First-principles data

Q: What does optB88-vdW//r2SCAN+rVV10 give for MoOCl4 adsorbed on a full inhibitor layer of butylphosphonic acid (bound by BuPO3H2 → PC4H10O3* + ½ H2; 5.6 per nm²) on clean TiN (100) facet (simulation cell cross-section 1.78 nm²) (remark: not checked against measurements; the adsorbed precursor is ionized, so this holds only at about one per cell)?
A: The ΔE_ads for the molecularly adsorbed state (negative = stable) is -1.42 eV.

Task: estimate the optB88-vdW//rev-vdW-DF2 result for SiClF* → SiF* + Cl* on the Ni/Si-terminated NiSi(010) surface (lattice parameters b < a < c) (remark: the same calculation in rev-vdW-DF2 missed its lab check; the surface itself rearranges).
Answer: barrier height from the adsorbed reactant to the transition state 0.41 eV

Task: estimate the HSE06-D3(BJ)//r2SCAN+rVV10 result for a neutral In atom on Si's site in Si(001)-(2×1)-Cl surface (periodic surface cell, 2.36 nm²) (remark: r2SCAN+rVV10 missed its lab check; its electronic state is in doubt).
Answer: ΔE(9→top), negative when favorable -0.48 eV, segregation energy from the ninth to the second atomic layer, negative if favourable -0.15 eV, energy of the atom in the third layer between the dimer rows relative to the ninth layer -0.30 eV, E(layer 3, under a dimer row) − E(layer 9) 0.12 eV, segregation energy from the ninth to the fourth atomic layer (between the dimer rows), negative if favourable -0.21 eV and ΔE(9→4) under a dimer row, negative when favorable 0.15 eV

Task: estimate the ωB97M-V//ωB97X-D3(BJ) result for the gas-phase dissociative ionization e⁻ + AlMe(nPr) → AlMe + nPr⁺ (rearranged) + 2 e⁻ (remark: not checked against measurements).
Answer: thermochemical reaction threshold ΔE(0 K) 8.62 eV

Task: estimate the HSE06-D3//r2SCAN+rVV10 result for PF5/hydroxylated α-Al2O3(0001), bridging OH density 15.3 nm⁻² (intact molecule, surface coverage 0.73 nm^-2) (remark: not checked against measurements; at best metastable, as a reacted form is lower in r2SCAN+rVV10; a bond of the surface opens).
Answer: binding energy to the surface (negative if bound) -1.24 eV

Task: estimate the HSE result for the point defect Re(Hf) in monoclinic hafnium(IV) oxide (spin magnetic moments of 3 and 2 μB in charge states 0 and -1, respectively) (remark: such energies were too low in their lab check).
Answer: vertical emission energy for radiative electron capture at charge state 0 0.25 eV and vertical photoionisation energy for electron release from charge state -1 1.91 eV

Task: estimate the detailed balance with unit sticking on r2SCAN+rVV10//rev-vdW-DF2 result for the AlF2I adsorbate on the Al/Co-terminated CoAl(110) facet (remark: the same calculation in rev-vdW-DF2 missed its lab check on binding energies; a pose with a barely broken bond is lower; some starts fell apart, so it may be short-lived; the slab's lower magnetic state isn't used).
Answer: log10 k_des (s⁻¹) at 200 °C -3.8, log10 k_des (s⁻¹) at 300 °C -0.1 and log10 k_des (s⁻¹) at 400 °C 2.5

Q: What does a mean-field microkinetic model on r2SCAN+rVV10//rev-vdW-DF2 (worse than guessing on published processes) give for thermal ALD of IrAl on Al/Ir-terminated IrAl(110) from Ir(CH2CHCH2)(CO)3, then Al(N(CH3)2)3, then H2 (doses: 10 Pa for 2 s then 100 Pa for 10 s then 100 Pa for 10 s, with 5 s purges) (remark: this model missed its lab check; growth from the precursor alone may be false; the model has no sink for the precursor's carbon, so any that stays limits growth; self-limited growth, off the film's composition, with solid C favoured)?
A: The net areal density of Al atoms added per cycle at 200 °C is 0.59 atoms/nm² and the net areal density of Ir atoms added per cycle at 200 °C is 1.9 atoms/nm².

Q: What does r2SCAN ΔSCF give for a Ti atom (bonded to 2 O at 1.88 to 2.03 Å and 5 N at 2.11 to 2.56 Å; bonded to the added O; 0.4 Å outside the electrode's outer plane) at interstitial O (1.7 Å into the monoclinic HfO2(010) from the electrode's outer plane) in a stack of monoclinic HfO2(010) slab contacted on both sides by TiN(001), with a surplus of 3.7 O atoms nm⁻² (remark: atoms' shifts narrowly missed their lab check; one small model of the interface; includes a wider rearrangement of the stack)?
A: The Ti 2p3/2 core-electron binding energy (CEBE) from the Fermi level, with one-line calibration to experiment is 456.31 eV and the Ti 2p XPS chemical shift from the mean line of the electrode interior in the defect-free stack is 1.34 eV.

Task: estimate the r²SCAN result for a Zn atom (neighbours O at 1.90, 1.96, 2.02, 2.10 and 2.13 Å; nearest metal Ga at 2.73 Å; 3.67 Å from the defect) at interstitial H (charge 0; as H on metal; nearest metals Zn at 1.6 Å, In at 2.2 Å, Ga at 2.5 Å, Ga at 3.1 Å and Ga at 3.2 Å) in amorphous multicomponent oxide with In, Ga and Zn cations in a mole ratio of 1:3:2 (remark: a learned potential made the glass; the structure isn't a minimum in HSE06; the isotropic part lacks core polarization; this form is never the stable one in HSE06).
Answer: isotropic value of the ⁶⁷Zn hyperfine A tensor -31.7 MHz, smallest-magnitude principal component of the zinc-67 hyperfine interaction -15.8 MHz, ⁶⁷Zn hyperfine principal value (intermediate in magnitude) -34.0 MHz and largest-magnitude ⁶⁷Zn A-tensor principal component -45.4 MHz

Q: What does PBEsol ΔSCF on r2SCAN+rVV10 geometries give for an F atom (in CF; bonded to C) of reacted CF2 (split into CF (on Ga and O) and F (on Ga and Zn)) on clean amorphous InGaZnO4 (surface coverage 0.86 nm⁻²) (remark: its lab check passed, but had no case like this; one small patch, and a learned potential made the glass; other products may be lower; less sure, as electrons probably drifted into a level that the hole pulls down)?
A: The F 1s binding energy (referenced to the vacuum level of the adsorbate-free surface, calibrated to one measured line) is 694.01 eV.

Q: What does harmonic transition-state theory on optB88-vdW//rev-vdW-DF2 give for CH3C(CH2)CH3 ligand transfer from adsorbed Ti(CH3C(CH2)CH3)I3 to the Al-terminated γ-TiAl(110) surface to leave adsorbed TiI3 (remark: the same calculation in rev-vdW-DF2 missed its lab check on barriers; only an estimate, as no saddle converged)?
A: The log10 of the forward rate constant in s⁻¹ at 200 °C is 11.6, the log10 of the forward rate constant in s⁻¹ at 300 °C is 12.1, the log10 of the forward rate constant in s⁻¹ at 400 °C is 12.5 and the base-10 logarithm of the per-site reverse rate constant in s⁻¹ at 300 °C and unit coverages is 7.6.

Q: What does LAK + Boltzmann transport with a constant relaxation time give for LiPdAl2 (#225) (r2SCAN-optimized geometry) (remark: the same calculation in r2SCAN missed its lab check on Hall coefficients for a constant mean free path)?
A: The ordinary Hall coefficient R0 in the weak-field limit at 295 K (negative for electron-like carriers) is 1.73 ×10⁻¹⁰ m³/C.

Task: estimate the optB88-vdW//rev-vdW-DF2 result for the reaction Ru(Cp)* + O* → Ru(cyclo[CCHCHCHCH])* + OH* on Ru(10-11) (remark: the same calculation in rev-vdW-DF2 missed its lab check).
Answer: Ea relative to separately adsorbed reactants 1.69 eV

Q: What does harmonic transition-state theory on optB88-vdW//rev-vdW-DF2 give for the reaction Sc(CH3NCH2)* → Sc* + CH3NCH2* on Al/Sc-terminated Al3Sc(111) (remark: the same calculation in rev-vdW-DF2 missed its lab check on barriers; the saddle is mainly another motion than the bond's breaking)?
A: The log10 of the forward rate constant in s⁻¹ at 200 °C is 2.4, the log10 of the forward rate constant in s⁻¹ at 300 °C is 4.2, the log10 of the forward rate constant in s⁻¹ at 400 °C is 5.4 and the base-10 logarithm of the per-site reverse rate constant in s⁻¹ at 300 °C and unit coverages is 8.5.

Q: What does scalar-relativistic MP2 give for an isolated pair of neutral Sc and W atoms (lowest electronic state found, relative to the separate atoms) (remark: not checked against measurements; lacks spin-orbit coupling, which matters here; far from CCSD(T), as second order isn't enough)?
A: The interaction energy at a separation of 1.4 Å is 15.12 eV, the interaction energy at a separation of 1.5 Å is 7.290 eV and the interaction energy at a separation of 1.6 Å is 2.768 eV.

Q: What does r2SCAN+rVV10 give for the etch step Cl2(g) → Cl (on a further Si) + Cl (on a further Si), with the surface's Si-Si parted (the first reaction of Cl2 near the Si-Si back bond of (*Si)SiF3; once the site has reacted with 2 F2) on (2×1)-reconstructed Si(100) surface with each dimer atom capped by a single F (supercell cross-section 1.18 nm²) (remark: not checked against measurements)?
A: The pre-reaction adsorption energy (negative = favorable) is -0.25 eV and the energy of reaction (infinitely separated reactants to product) is -3.81 eV.

Task: estimate the GGA-PBEsol result for an α-PbO2-type TiO2 supercell (8 formula units) containing 7 Ge on the Ti sublattice (single quasirandom atomic arrangement, relaxed to σij = 0) (remark: the same calculation in r2SCAN+rVV10 missed its lab check; these methods wrongly put other TiO2 phases below rutile; the α-PbO2-type cell's phonons weren't tested).
Answer: total-energy difference (this phase minus rutile) 62.9 meV per formula unit

Q: What does transition-state theory on ωB97M-V//r2SCAN+rVV10 give for dicarbonyl(cyclopentadienyl)(ethyl)ruthenium adsorbed on methylated amorphous SiO2 (a model of SiOCH), with 2.8 Si-CH3 and 1.4 OH per nm² (1.45 nm² cell, gas at 10 Pa) (remark: not checked against measurements; one patch of a glass that a learned potential made; the slab may have a lower form)?
A: The log₁₀ of the equilibrium fractional surface coverage of the undissociated molecule at 250 °C, reactions excluded is -7.8.

Task: estimate the GGA-PBEsol result for P in place of Mo at the MoSi2(110) (tetragonal) / TaN(0001) (WC-type, Ta-terminated) coincidence interface (interfacial solute density of one atom per 0.71 nm², 4:9 surface cells in coincidence at 0.1°, TaN side strained by 2.8% and 2.5%) (remark: the same calculation in r2SCAN missed its lab check; an idealized interface, with no sites tried inside the TaN; the conductor would break within itself first).
Answer: Rice-Wang embrittlement energy per solute atom, signed negative for embrittlers and positive for cohesion enhancers, solute ending up on the TaN fracture surface -2.83 eV

Task: estimate the harmonic transition-state theory on RPBE//rev-vdW-DF2 result for the reaction Zn(C2H5)Cl* → Zn(C2H5)* + Cl* on W(110) (remark: no saddle, as the path falls straight to the products; a reactant or product has no intact minimum).
Answer: base-10 logarithm of the per-site reverse rate constant in s⁻¹ at 300 °C and unit coverages 3.1

Task: estimate the a collision-limit estimate on r2SCAN-D4//PBE0-D3(BJ) result for the gas-phase reaction AlH2(tBu) → AlH2 + tBu (remark: not checked against measurements).
Answer: log₁₀ of the upper-bound high-pressure-limit rate coefficient in s⁻¹ at 200 °C -9.1, log₁₀ of the upper-bound high-pressure-limit rate coefficient in s⁻¹ at 300 °C -4.3 and log₁₀ of the upper-bound high-pressure-limit rate coefficient in s⁻¹ at 400 °C -0.9

Q: What does r2SCAN ΔSCF on r2SCAN+rVV10 geometries give for a C atom (bonded to H, 2 C and Mo, and to Mo of the surface; C-C 1.43 to 1.48 Å, C-Mo 2.24 Å, C-surface Mo 2.32 Å) of intact adsorbed Mo(C6H6)2 on clean Mo(110) (surface coverage 0.89 nm⁻²) (remark: its lab check passed, but had no case like this; partly dissociated, with a bond stretched by over 18%; at best metastable, as a reacted form is lower)?
A: The C 1s core-level binding energy (CLBE, Fermi-level reference, aligned to one measured peak) is 284.68 eV.

Task: estimate the rev-vdW-DF2 result for CH3C(N)CH2O(ads) → CH3C(N)CHO(ads) + H(ads) on the Cu(111) surface (remark: not checked against measurements).
Answer: reaction energy relative to isolated adsorbed species, without coadsorbate interactions 0.16 eV

Q: What does HSE06 + Boltzmann transport with a constant mean free path give for SrAl2H2 (#164) (r2SCAN-optimized geometry) (remark: the same calculation in r2SCAN missed its lab check; its Fermi surface is small, so slight doping could change this greatly; the mean Hall coefficient's sign depends on the scattering that is assumed)?
A: The ordinary Hall effect (OHE) coefficient in a weak a-axis magnetic field at 295 K (negative for electrons) is -202 ×10⁻¹⁰ m³/C, the 295 K low-field ordinary Hall coefficient (B along c, electrons negative, holes positive) is 79.2 ×10⁻¹⁰ m³/C and the directionally averaged low-field Hall coefficient R0 at T = 295 K is -108 ×10⁻¹⁰ m³/C.

Task: estimate the HSE06 on r2SCAN geometries result for I-doped β-Ga2O3 (C2/m, 2.78% of O sites substituted, 1.6×10²¹ cm⁻³) (periodic array of neutral dopants, site beside 3 Ga (1 of them tetrahedral), at the undoped r2SCAN lattice, no spin-orbit coupling) (remark: not checked against measurements; forms that distort the whole host were lower).
Answer: number of conduction electrons per impurity atom 1

Q: What does LDA give for polar Pca2₁ Hf0.5Zr0.5O2 containing Mg on 3.12% of cation sites together with compensating O-site vacancies on 1.56% of O sites (film orientation (001), biaxial strain +1%, alloy model: one Zr16Hf15MgO63 SQS, domain state: single, tensor axes: 1 = long axis, 3 = P direction from the fluorite reference) (remark: not checked against measurements)?
A: The elastic modulus C44 is 83 GPa, the elastic modulus C55 is 82 GPa and the elastic modulus C66 is 117 GPa.

Q: What does r²SCAN give for indium-doped wurtzite AlN (16.7% of cation sites) (Al40In8N48 SQS (one configuration), (0001) film strained biaxially by -2%, homogeneous +P to -P or reverse switching through the layered hexagonal structure) (remark: the same calculation in r2SCAN+rVV10 missed its lab check; real films switch at far lower fields)?
A: The forward intrinsic coercive field (maximum-slope estimate from the switching path) is 52.9 MV/cm and the backward intrinsic coercive field (maximum-slope estimate from the switching path) is 52.9 MV/cm.

Task: estimate the r²SCAN result for an O atom (bonded to 2 In and 2 Zn; 3.45 Å from the defect) at interstitial H (charge -1; as a hydroxyl; nearest metals Zn at 2.2 Å, In at 2.4 Å, Zn at 2.5 Å, In at 2.6 Å and Zn at 2.6 Å) in a-In-Zn-O (cation ratio In:Zn = 1:3) (remark: not checked against measurements; a learned potential made the glass; it may ionize in a larger cell; metals trap two of the electrons, and in HSE06 such forms are almost never as stable as charge +1; includes a lasting rearrangement of the glass; without the cell's charged background, about 0.2 eV higher per unit of positive charge; with the core hole its sign may differ).
Answer: initial-state contribution to the O 1s binding energy shift from the average over O atoms in the defect-free film -0.47 eV and initial-state contribution to the O 1s binding energy shift, referenced to the same atom with no defect present -0.43 eV

Q: What does r2SCAN ΔSCF give for an O atom (neighbours Ga at 1.94 Å (which has 6 O), Ga at 1.97 Å (5 O), In at 2.06 Å (5 O); 2.81 Å from the defect) at an O vacancy (charge 0; the missing O was bonded to 2 In and 1 Ga; nearest metals In at 2.2 Å, In at 2.3 Å, Ga at 2.9 Å, In at 3.0 Å and Zn at 3.4 Å) in amorphous multicomponent oxide with In, Ga and Zn cations in a mole ratio of 2:3:1 (remark: not checked against measurements; a learned potential made the glass; it may ionize in a larger cell)?
A: The O 1s core-level shift (CLS) from the mean O binding energy in the pristine film is -0.54 eV.

Q: What does ωB97M-V//ωB97X-D3(BJ) give for gaseous IrO2H (name: hydridodioxoiridium) (remark: not checked against measurements)?
A: The ionisation energy (vertical) is 11.17 eV, the first adiabatic ionization energy is 10.95 eV and the electron affinity (adiabatic) is 2.02 eV.

Q: What does r2SCAN-D4//ωB97X-D3(BJ) give for gaseous Zr(OMe)2 (name: dimethoxozirconium) (remark: not checked against measurements; a ground state's spin is unsure)?
A: The ionisation energy (vertical) is 5.86 eV, the first adiabatic ionization energy is 5.64 eV, the EA (vertical) is 0.31 eV and the electron affinity (adiabatic) is 0.54 eV.